| crystal | space group | case | method | remark | result |
|---|---|---|---|---|---|
| an O vacancy with added 2 H near the interface of amorphous HfO2 on amorphous In3GaZn2O8 | - | 0.5 Å into the amorphous In3GaZn2O8 from interface 2 | r2SCAN | one site in one model; not checked against measurements | total binding energy with respect to 2 isolated H atoms (positive = stable), with the charge state held at 0 4.62 eV |
| the aqueous equilibrium [SiF4(OH)(H2O)]⁻ + HF ⇌ [SiF5(H2O)]⁻ + H2O | - | - | r²SCAN-D4/SMD//B3LYP-D4 with 12 explicit outer waters | not checked against measurements, and ωB97M-V/SMD's mean absolute error on binding constants is 1.8 log units | base-10 logarithm of the equilibrium constant at 25 °C 5.3 |
| the reaction SiCl3CH2CHCH2* → CH2CHCH2* + SiCl3* on Ni-terminated δ-Ni2Si(100) (axes b < a < c) | - | - | optB88-vdW//rev-vdW-DF2 | not checked against measurements | ΔE of reaction with adsorbates at infinite separation -0.63 eV |
| monoclinic (P21/c) ZrO2 with Al on 6.25% of the cation sites and Ta on 6.25% of the cation sites | - | clamped to the polar phase's (001) plane at 0% biaxial strain, in its own lowest orientation, one quasi-random Zr28Al2Ta2O64 cell | r²SCAN+rVV10 | not checked against measurements | mean static relative permittivity at constant strain 20.5; static ε^S_33 in the film frame, long axis along the normal and twofold axis in the plane 16.9; mean high-frequency relative permittivity 4.89; smallest principal value of ε_r^S (static) 16.7; intermediate principal component of the static permittivity tensor (clamped) 22.3; highest principal static relative permittivity at constant strain 22.4 |
| Ruddlesden-Popper Sr3Ti2O7 with 2 La and 2 Na substituting for Sr per 2 formula units | - | lowest arrangement found, stress-free, space group Cc | HSE06 on r²SCAN+rVV10 geometries | not checked against measurements | computed bandgap 3.9 eV |
| one Ta atom on a free-standing pristine SnS2 monolayer with the octahedral 1T structure | - | at the highest point of the minimum-energy path through the sheet | r²SCAN+rVV10 | the spin state depends on the k-mesh | Hirshfeld spin moment of Ta 0.05 μB; net spin moment 1 μB |
| diamond cubic Si | Fd-3m | interstitial Mn atom, charge 0, spin 3/2, about C3v symmetry, nucleus: Si with 4 Si at 2.32 to 2.38 Å and 1 Mn at 2.48 Å, 2.48 Å from the atom with the most spin | PBEsol on HSE06 geometries | the isotropic part lacks core polarization | isotropic hyperfine interaction with the ²⁹Si nucleus 4.16 MHz; axial component b of the ²⁹Si hyperfine tensor (A∥ = a + 2b) 1.52 MHz |
| amorphous InGaZnO4 (cooled at 270 K/ps) | - | O atom (bonded to 1 In and 2 Zn; 2.87 Å from the defect) at an O vacancy (charge +2; the missing O was bonded to 1 In, 1 Ga and 1 Zn; nearest metals Zn at 2.1 Å, In at 2.5 Å, Ga at 3.0 Å, Ga at 3.1 Å and Ga at 3.5 Å) | r2SCAN | such values missed their lab check; a learned potential made the glass | ¹⁷O QCC (C_Q) -2.69 MHz; electric field gradient asymmetry parameter 0.64 |
| HfI4 adsorbed on Mo(110), with half a layer of O in threefold hollows (2×1) | - | coverage 0.89 per nm², intact | rev-vdW-DF2 | - | shortest interfacial Hf-O bond, adsorbate Hf to substrate O 2.02 Å |
| TaSi2 | P6222 | vacancy-mediated migration of Cu, substitutional on the Si site, paired with V_Si | RPBE on r²SCAN geometries | not checked against measurements; activation energies built on it missed their lab check | 3D migration barrier 0.96 eV; peak energy of the highest impurity–vacancy exchange step, measured from the most strongly bound impurity–vacancy pair 0.96 eV |
| Gd-substituted wurtzite AlN (16.7% cation-site substitution) | - | film orientation (0001), -2% biaxial strain, Al40Gd8N48 simulation cell, one quasi-random structure | PBEsol | not checked against measurements | unit-cell dimension a 3.169 Å; c-axis lattice parameter 5.185 Å |
| regular Al-O bond near the a-ZrO2/a-Al2O3 interface | - | 1.0 Å into the amorphous Al2O3 from interface 1, total charge 0, reaction: among the atoms of Al-O + HF, a step that breaks Zr-F, Zr-F, O-Al, O-H and Al-O and forms O-H, Al-F and Al-F | HSE06 + transition-state theory with a kT/h prefactor | one path at one site in one model; a more direct path may be much lower; an end point may not be fully relaxed; not checked against measurements | decadic logarithm of the forward rate constant in 1/s, corrected for zero-point energy, at 125 °C -4.0; decadic logarithm of the forward rate constant in 1/s, corrected for zero-point energy, at 400 °C 3.1; log10 k_−1 (k_−1 in s⁻¹, reverse step, ZPE-corrected) at 125 °C -6.8; log10 k_−1 (k_−1 in s⁻¹, reverse step, ZPE-corrected) at 400 °C 1.5 |